Computed values

CaCu₅ (F4̄3m, cubic)
functional: optB86b-vdW
near-Fermi-level density of states (DOS, window half-width ≈ 0.2 eV): 0.500 states/eV per atom

InAu₂Sb (R3̄m, rhombohedral), +0.8% strain applied along the [11̄00] axis
functional: HSE06
calculated Eg: 0.00 eV

SnSi₁₁ (P3m1, trigonal), lattice fixed to that of GeSi₁₁
functional: GFN1-xTB (tight binding)
near-Fermi-level density of states (DOS, window half-width ≈ 0.4 eV): 0.165 states/eV per atom

tin nitride (Pnma, orthorhombic)
functional: r2SCAN
calculated Eg: 0.70 eV
observed: Sn3N4 (γ, spinel, Fd-3m): band gap = 1.55 eV